VNb2C2, (001)-cut slab, approximately 11 Å thick, indexed in the ordered unit cell, with W on the outermost V sites by HSE06 hybrid DFT => theoretical energy gap 0.0 eV